Calculated properties

DFT-r2SCAN predicts that Ac3AsS3(11-20) in No. 161 has a γ_surf of 0.9 J m-2.
DFT-r2SCAN gives Co2TiSi(111) in No. 225 a γ_surf of 2.8 J m-2.
DFT-r2SCAN gives BaPdPtIn2(113) in No. 129 a γ_surf of 0.8 J m-2.
DFT-r2SCAN gives CASN(001) in No. 9 (remark: may be polar) a γ_surf of 2.3 J m-2.
r2SCAN+rVV10 predicts that the (10-10) surface of Na6SrTh6F30 in R-3 (remark: perhaps lowered by a distortion) has a γ_surf of 0.7 J m-2.
DFT-r2SCAN gives zinc orthotellurate(01-12) in No. 148 a γ_surf of 1.0 J m-2.
r2SCAN+U+rVV10 predicts that the (112) surface of paramelaconite (Cu4O3) has a γ_surf of 1.3 J m-2.
r2SCAN+rVV10 predicts that CsCd2F5·2H2O(114) in No. 71 (remark: perhaps lowered by a distortion) has a γ_surf of 0.5 J m-2.
DFT-r2SCAN gives the (001) surface of Ta5Cr2C5 in I4/mmm (no spin) a γ_surf of 1.7 J m-2.
DFT (LDA) gives PrNiGe3(100) in No. 107 (ISPIN = 1) a γ_surf of 1.0 J m-2.
DFT-r2SCAN gives Hf3GaC2(10-10) in No. 194 a γ_surf of 2.1 J m-2.
DFT-r2SCAN predicts that Sc6MoO12(21-31) in No. 148 has a γ_surf of 1.0 J m-2.
DFT-r2SCAN gives Pd2GaSi(102) in No. 4 a γ_surf of 1.0 J m-2.
DFT-r2SCAN gives HfRe(110) in No. 221 a γ_surf of 2.7 J m-2.
r2SCAN+rVV10 gives dipotassium molybdate(20-1) in No. 12 a γ_surf of 0.3 J m-2.
DFT-r2SCAN gives Zr2Pb(11-20) in No. 194 a γ_surf of 1.2 J m-2.
DFT-r2SCAN predicts that the (311) surface of Cs16TlAg8Bi7Cl48 in Fm-3m (remark: perhaps lowered by a distortion) has a γ_surf of 0.2 J m-2.
DFT-r2SCAN predicts that OsSeS(111) in No. 198 has a γ_surf of 1.6 J m-2.
r2SCAN+rVV10 predicts that LaMgNTe(001) in No. 129 has a γ_surf of 0.3 J m-2.
r2SCAN+U+rVV10 predicts that LuCu3O6(001) in No. 12 has a γ_surf of 0.3 J m-2.
DFT-r2SCAN gives La15CuO24(001) in No. 5 a γ_surf of 0.8 J m-2.
r2SCAN+rVV10 gives Na5In2Ga3O10(11-1) in No. 12 a γ_surf of 1.1 J m-2.
DFT-r2SCAN predicts that PtPb(10-10) in No. 194 has a γ_surf of 0.7 J m-2.
r2SCAN+rVV10 gives the (100) surface of Ba5Sn3O in I4/mcm a γ_surf of 0.5 J m-2.